Simulation summary

| formula | space group | system | measured | method | remark | result |
|---|---|---|---|---|---|---|
| C40 TaSi2 | P6422 | - | formation enthalpy = -119.2 kJ/mol (hexagonal) | DFT-PBE | doubtful: it includes the strain energy of another functional's geometry | enthalpy of formation -0.5 eV/atom |
| CuGa5Se8 | P-42m | neutral Ga vacancy (site 2 of 2), 28-atom cell, from the pure elements | - | MACE-MPA-0 (machine-learned potential) | - | defect formation energy 2.7 eV |